| Compound | Space group | Case | Method | Remark | Result |
|---|---|---|---|---|---|
| H-terminated Ge(100)-(2×1) (one H per dimer atom) | - | surface Ge atom (bonded to 3 Ge, and to Si of the adsorbate; 0.1 Å above the adsorbate-free surface's top heavy atom) beside the adsorbed product of the step Ge-H* + SiMe3(NMe2) → Ge-SiMe3* + HNMe2, θ = 0.78 nm⁻² | r2SCAN+rVV10 | the product may have lower forms | smallest bond length d(Ge–Ge) 2.46 angstrom; largest bond length d(Ge–Ge) 2.51 angstrom; r(Ge_surf–Si_ads) 2.40 angstrom |
| clean W(110) surface | - | triethylaluminium adsorbed on a full inhibitor layer of (dimethylamino)trimethylsilane (bound by SiMe3(NMe2) → SiC5H14N* + ½ H2; 2.0 per nm²), less one molecule per cell,, 1.48 nm² surface unit cell, gas-phase pressure of 10 Pa | transition-state theory on r2SCAN+rVV10 | not checked against measurements; with estimated vibrations | log10(θ) at adsorption-desorption equilibrium for the intact molecule, 250 °C, reactions ignored 0.0 |
| periclase (magnesium oxide) | - | Na(Mg)-V(Mg), lowest-energy configuration for each charge state | r²SCAN | the supercell may bias an open shell's anisotropy; not checked against measurements | minimum eigenvalue of the elastic dipole tensor P(q = +1), electron chemical potential at the VBM (positive for a defect that expands the host) 3.8 eV; intermediate principal value of the elastic dipole tensor (positive = expansive) for charge state +1, Fermi level at the VBM 6.0 eV; highest elastic dipole principal value for the defect with charge +1, Fermi level at the top of the valence band (expansion positive) 9.2 eV |
| KAu4In6 | P-6m2 | r2SCAN structure | HSE06 + Boltzmann transport with a constant relaxation time | the same calculation in r2SCAN missed its lab check on Hall coefficients for a constant mean free path | ordinary Hall effect (OHE) coefficient in a weak a-axis magnetic field at 295 K (negative for electrons) 1.58 ×10⁻¹⁰ m³/C; low-field ordinary Hall coefficient RH at 295 K for B ∥ c 7.66 ×10⁻¹⁰ m³/C; 295 K ordinary Hall coeff. (low field, avg. over directions, − for electrons, + for holes) 3.61 ×10⁻¹⁰ m³/C |
| aqueous cleavage of the Si-As bond of Si(OH)3-AsH2 (a cluster model of arsenic-doped silicon) by HF | - | 3 additional explicit water molecules, 1 M etchant, associative pathway, not the lowest path found | PBE0-D3(BJ)/SMD//B3LYP-D4 | this method missed its lab check | maximum Gibbs energy rise from the reactants or any minimum to a later transition state at 25 °C 58.6 kJ/mol |
| HfI4 | C2/c | - | RPBE//rev-vdW-DF2 | not checked against measurements; has imaginary modes | ΔGf(200 °C) from Hf(s) and I2(g, 1 bar), harmonic approximation -0.601 eV/atom; ΔGf(300 °C) from Hf(s) and I2(g, 1 bar), harmonic approximation -0.541 eV/atom; ΔGf(400 °C) from Hf(s) and I2(g, 1 bar), harmonic approximation -0.481 eV/atom |
| N vacancy near the interface of Si3N4 on polar GaN surfaces | - | 6.0 Å into the GaN from interface 2, the N face, (000-1), of GaN against Si3N4, total charge +2, reaction: H in the N vacancy → the vacancy + H on a nearby anion | HISS + transition-state theory with a kT/h prefactor | one path at one site in one model; the products have a lower arrangement; not checked against measurements | log10(k_rev/s⁻¹) with zero-point energy correction at 125 °C 1.7; log10(k_rev/s⁻¹) with zero-point energy correction at 400 °C 6.5 |
| amorphous SiO2 with 4.1 OH per nm², carrying the product of O-H* + RuCp2 → O-Ru(C5H5)* + CpH | - | reaction Ru(C5H5)* + H2 → RuH* + CpH, 1.45 nm² surface unit cell, gas-phase pressure of 10 Pa | transition-state theory on rev-vdW-DF2//r2SCAN+rVV10 | not checked against measurements; one patch of a glass that a learned potential made; the precursor's own reaction is doubtful; the slab has a lower form | Ea,des of the gaseous product at 250 °C (Arrhenius) 3.91 eV; log10 of the rate coefficient for desorption of the gaseous product in s⁻¹ at 250 °C -19.0 |
| metathesis reaction RhF6 + AlH(CH3)2 → RhHF5 + Al(CH3)2F in the gas phase | - | - | ωB97M-V//ωB97X-D3(BJ) | not checked against measurements; a species has a lower, rearranged form | enthalpy change of the reaction at 298 K -269.1 kJ/mol; ΔrG(100 °C, 1 bar) -285.6 kJ/mol; ΔrG(200 °C, 1 bar) -289.6 kJ/mol; ΔrG(300 °C, 1 bar) -293.5 kJ/mol; ΔrG(400 °C, 1 bar) -297.4 kJ/mol |
| gaseous SnH3(CF3) | - | name: trihydrido(trifluoromethyl)tin | B2GP-PLYP-D3(BJ)//ωB97X-D3(BJ) | not checked against measurements | VIE 11.29 eV; adiabatic IP 9.89 eV; adiabatic electron affinity (EA_a) 0.19 eV; vertical detachment energy of the anion 1.90 eV |
| TiN(001)/m-HfO2(010)/TiN(001) (+3.7 O/nm²) | - | Hf atom (bonded to 6 O at 1.99 to 2.21 Å; bonded to the added O; 3.1 Å into the monoclinic HfO2(010) from the electrode's outer plane) at interstitial O (1.7 Å into the monoclinic HfO2(010) from the electrode's outer plane) in a stack | LAK ΔSCF on r2SCAN geometries | atoms' shifts narrowly missed their lab check; one small model of the interface; includes a wider rearrangement of the stack; a final state screened by an electron from the metal, up to 1 eV under the poorly screened one; the oxide's binding energies are probably too high | Hf 4f BE shift vs. HfF4(g) (solid from EF, gas from E_vac) -8.52 eV |
| P substituting for Cu at the (211) twin boundary in θ-CuAl2 | - | one solute atom per 0.74 nm² | r²SCAN | not checked against measurements | minimum segregation energy over all sites, relative to a substitutional site in bulk CuAl2 (negative if bound) -0.21 eV |
| clean, flat face-centered cubic Cu(111) surface | - | cell cross-section parallel to the surface: 89 Å² | r2SCAN + Boltzmann transport | this method missed its lab check | complement of the specularity parameter, 1 - p (0 for specular scattering) 0.199; thickness-normalized surface resistivity contribution, Δρ·t per surface, thick film 2.32 μΩ cm nm; drift-momentum loss fraction 1 − p on electron scattering, as calculated before relaxation (specular = 0) 0.199; excess resistivity × film thickness per surface, thick-film limit, assuming completely diffuse surface scattering 11.66 μΩ cm nm |
| the gas-phase reaction Rh(MeCp)(C4H6) → Rh(MeCp) + butadiene | - | C4H6: butadiene | CCSD(T)//PBE0-D3(BJ) | not checked against measurements | bond dissociation enthalpy at 298 K 356.9 kJ/mol |
| InGaZnO4 (amorphous, low density, 4.75 g/cm³) | - | O atom (bonded to 2 Ga and 1 Zn; 2.94 Å from the defect) at interstitial H (charge -1; as H on metal; nearest metals Ga at 1.7 Å, Zn at 1.7 Å, Zn at 3.4 Å, In at 3.6 Å and Zn at 3.6 Å) | r²SCAN | not checked against measurements; a learned potential made the glass; usually not the lowest form at this charge; without the cell's charged background, about 0.2 eV higher per unit of positive charge; with the core hole its sign may differ | initial-state contribution to the O 1s binding energy shift from the average over O atoms in the defect-free film -0.36 eV; initial-state O 1s core-level binding energy shift relative to the same atom in the defect-free structure -0.61 eV |
| a-TiO2 slab with 4.1 surface OH per nm² | - | HfCl4 adsorbed on a full inhibitor layer of acetylacetone (enol) (bound by Hacac + OH* → C5H7O2* + H2O; 2.0 per nm²), cell footprint 1.46 nm² | r2SCAN+rVV10 | one patch of a glass that a learned potential made | shortest adsorbate–surface Cl–H distance (Cl of the adsorbate, H of the surface) 2.05 angstrom; d(Hf_mol···O_inh), shortest 2.30 angstrom; shortest adsorbate–surface Hf–O distance (Hf of the adsorbate, O of the surface) 2.15 angstrom; height of the precursor's Hf relative to the undisturbed layer's topmost non-H atom -1.9 angstrom; net Bader charge of the adsorbed molecule -0.11 e |